Computed values

| Compound | Space group | Case | Functional | Change in volume [%] |
|---|---|---|---|---|
| Sc6S2Se2Te5 | C2/m | under 1 GPa | HSE06+D3 | -3.812 |
| ordered Sn0.5Ge0.5Pb2 | P-3m1 | under 1 GPa | r2SCAN | -2.677 |